Simulation summary

Compound & Symmetry & Case & Functional & Remark & Ionization energy [eV] \\
\hline
HfZrSSe3 & Cm & sheet, 2 layers & HSE06+D3 & doubtful & 6.29 \\
Mg$_{3}$BN$_{3}$ (110) surface & P4/mmm, no. 123 & 6.5 Å slab & optB88-vdW & - & 4.04 \\
lithium niobium oxide Li$_{3}$NbO$_{4}$ & I4/mmm, no. 139 & (100)-oriented surface, 10.2 Å slab & HISS+SOC & - & 7.89 \\
cadmium mercury telluride Cd$_{2}$HgTe$_{3}$ & Pmn2$_{1}$, no. 31 & (100)-oriented surface, 9.2 Å slab & HSE & - & 5.63 \\
scandium indium aluminum nitride Sc$_{2}$InAlN$_{4}$ & P4mm, no. 99 & (110)-oriented surface, 8.9 Å slab & r2SCAN+D3(BJ) & - & 4.00 \\
Ga$_{3}$AlBAs$_{5}$ (100) surface & Imm2, no. 44 & 3.8 Å slab & GGA-PBEsol & - & 5.03 \\
laurionite-type BaHOCl (010) surface & - & 11.9 Å slab & GGA-PBEsol & - & 5.59 \\
rubidium sodium rhodium bromide Rb$_{2}$NaRhBr$_{6}$ & - & (10$\bar{1}$0) slab, ~13 Å thick, indexed on the ordered crystal's axes, outermost Rb replaced by K & MGGAC & - & 6.29 \\
HfZrSe$_{3}$Te & C2/m, no. 12 & isolated sheet, 3 layers thick & rVV10 & doubtful: the cells may differ in a second way, such as a distortion that only some of them made, so their differences needn't come from the stated change & 5.33 \\
Cd$_{6}$S$_{5}$Te (100) surface & C2, no. 5 & 18.9 Å slab & WC & - & 5.56 \\
RbHgF2Br & P21/m & (010) surface, 4.8 Å film & r2SCAN+D3(BJ)-ATM & - & 6.34 \\
platinum sulfide PtS$_{2}$ & - & isolated sheet & HSEsol & - & 7.06 \\
hafnium sulfide HfS$_{2}$ & - & point defect Ti$_\text{Hf}$ in a sheet, Ti doping level: 25% & rev-vdW-DF2 & - & 6.54 \\
Cd$_{2}$SnS$_{2}$Se (11$\bar{2}$0) surface & P3m1, no. 156 & 4.0 Å slab & HISS & - & 6.31 \\
aluminum selenide Al$_{2}$Se$_{3}$ & - & (110) slab, film thickness ~7 Å & HSE & - & 6.83 \\
calcium lanthanum tantalum oxide Ca$_{2}$LaTaO$_{6}$ & C2/m, no. 12 & (010)-oriented surface, 5.9 Å slab & GGA-PBEsol & - & 5.16 \\
calcium niobium oxide Ca$_{2}$Nb$_{2}$O$_{7}$ & C2/m, no. 12 & (110)-oriented surface, 16.4 Å slab & r2SCAN+rVV10 & - & 6.96 \\
MgZn2WN4 & I-42m & (100) surface, 7.0 Å film & r²SCAN & - & 5.92 \\
Sr2P & R-3m & (11-20) surface, 8.9 Å film & HISS & - & 2.52 \\
Ca-Zn-Bi compound CaZn$_{2}$Bi$_{2}$ & P$\bar{3}$m1, no. 164 & (10$\bar{1}$1)-oriented surface, 10.4 Å slab & r²SCAN & - & 4.02 \\
potassium tantalum oxide KTaO$_{3}$ & C2/c, no. 15 & (010)-oriented surface, 10.6 Å slab & GGA-PBEsol & - & 5.99 \\
AgBO$_{2}$ (001) surface & C2/c, no. 15 & 5.7 Å slab & HSE & - & 7.44 \\
BeO & P63/m & (0001) surface, 5.5 Å film & r²SCAN & - & 7.76 \\
In$_{2}$SnBr$_{2}$I$_{2}$ (001) surface & C2/m, no. 12 & 15.0 Å slab & r²SCAN & - & 4.92 \\
potassium zinc antimonide KZnSb & P$\bar{6}$m2, no. 187 & (11$\bar{2}$0)-oriented surface, 4.5 Å slab & optPBE-vdW & - & 3.38 \\
InGa2P3 & C2 & (100) surface, 5.9 Å film & HISS+SOC & - & 5.92 \\
RbSiH$_{3}$ (110) surface & P2$_{1}$/m, no. 11 & 14.0 Å slab & r2SCAN+D3(BJ) & - & 4.21 \\
Ba$_{2}$GaAsP (100) surface & Pmmn, no. 59 & 8.6 Å slab & WC & - & 3.75 \\
ε-InSe & P$\bar{6}$m2, no. 187 & isolated sheet, thickness 1 layer & optB88-vdW & - & 6.19 \\
FrYO2 & P63/mmc & (11-20) surface, 8.9 Å film & HISS & - & 3.75 \\
magnesium hafnium oxide MgHfO$_{3}$ & R$\bar{3}$, no. 148 & (10$\bar{1}$1)-oriented surface, 13.1 Å slab & HSE & - & 7.31 \\
Ga$_{3}$PAs$_{2}$ (010) surface & Cmc2$_{1}$, no. 36 & 10.2 Å slab & optB88-vdW & - & 4.90 \\